Formula & Symmetry & Case & Method & Result \\
\hline
KLi6AsO6 & R-3m & - & GGA-PBEsol & static permittivity 9.1 \\
W3MoS5Se3 & P3m1 & [11-20] axis strained uniaxially by -0.8% & rVV10 & energy relative to the unstrained cell 0.759 meV/atom; uniaxial stress, positive in tension -1.565 GPa \\